DFT results

Crystal & System & Theory & Remark & Calculated band gap (counting any defect levels) [eV] \\
\hline
Be-substituted wurtzite ZnO (16.7% cation-site substitution) & fully relaxed, single Zn$_{40}$Be$_8$O$_{48}$ SQS & HSE06 & this method missed its lab check & 3.07 \\